At the r2SCAN+rVV10 level, the reaction MoO2(acac)2 → MoO2(acac)* + acac* (MoO2(acac)2 = bis(acetylacetonato)dioxomolybdenum) on clean (111) surface of copper (1.48 nm² cell) (remark: crowded by its periodic images; the saddle may be that of another motion) shows a Bader net atomic charge of the reacting Cu at the saddle point of 0.21 e and a Bader net atomic charge of the reacting Mo at the saddle point of 2.30 e.